Computed values

formula; space group; method; distance to the next valence band [eV]
Ca₂CdO₂Cl₂; C2/m; DFT-r2SCAN; 0.05
Bi2TeS2; R-3m; r2SCAN+rVV10; 0.09